Computed values

| Compound | Symmetry | Functional | Cell volume per atom [A^3/atom] |
|---|---|---|---|
| iron nickel boride (FeNi₃B₂) | Fmm2 | r2SCAN | 9 |
| ordered SnSb₀.₅As₁.₅ | Imm2 | r2SCAN+rVV10 | 24 |
| Sr2Al2TiGeO6(BO3)2 | R-3 | r2SCAN | 12 |
| titanium tin oxide (TiSnO₃) | R3m | r2SCANh | 13 |
| rhenium technetium boride (ReTcB₄) | Pmma | r2SCAN | 9 |
| Ba7La6Mg16Au18Te13 | P4/mmm | PBEsol | 26 |
| full-Heusler LiPd₂Si | - | r2SCAN | 13 |
| Ce₂CdN₂Se₂ | P4₂/nmc | r2SCAN | 21 |